DFT results

Task: estimate the PBE result for cubic ordered AgBr0.25Cl0.75 in Pm-3m.
Answer: highest Γ-point phonon frequency of the simulation cell 151.4 cm⁻¹ and mixing enthalpy with respect to Fm-3m AgCl and Fm-3m AgBr 3.434 meV atom⁻¹

Q: What does SevenNet-0+D3(BJ) (machine-learned potential) give for cubic KRb3Na4Te4 in P-43m?
A: The highest Γ-point phonon frequency of the simulation cell is 137.1 cm⁻¹.